PBE run on tetragonal GeO2, ε_biax = +1.5% in the (001) plane finished: energy relative to the unstrained cell = 3.563 meV/atom, mean in-plane stress, positive in tension = 4.183 GPa
PBE run on rhombohedral LuGaAl2O6 [R3], ε_biax = +1.2% in the (10-10) plane finished: energy relative to the unstrained cell = 2.687 meV/atom, mean in-plane stress, positive in tension = 3.605 GPa
MACE-MPA-0 (machine-learned potential) run on InGaAlP3 [Imm2], -2% biaxial strain in the (001) plane finished: energy relative to the unstrained cell = 6.358 meV/atom, mean in-plane stress, positive in tension = -2.252 GPa
r2SCAN run on monoclinic Sn3SeTe2 [C2/m], under uniaxial strain of -1.6% in the [010] direction finished: energy relative to the unstrained cell = 1.397 meV/atom, uniaxial stress, positive in tension = -0.893 GPa